Calculated properties

r2SCAN+rVV10 predicts that monoclinic P21/c HfO₂ with 12.5% of the cation sites substituted by V and 3.12% left vacant for charge compensation (σ = 0, single SQS configuration, Hf₂₇V₄O₆₄) has a mean Bader charge of V of 2.33 e, a mean Bader charge of Hf of 2.72 e and a mean Bader charge of O of -1.29 e.